Within r2SCAN+rVV10, bare GaAs(110) following fluorine adsorption, 3.0 × 10¹⁴ cm⁻² F added (lateral cell area of 1.35 nm²) (remark: a rebuilt layer, which a real surface needn't reach; from a provisional projection) is found to have a mean F-Ga ICOHP for added F bonded to 1 Ga of -6.82 eV and a ⟨ICOBI⟩(F–Ga), added F, CN_Ga = 1 of 0.69.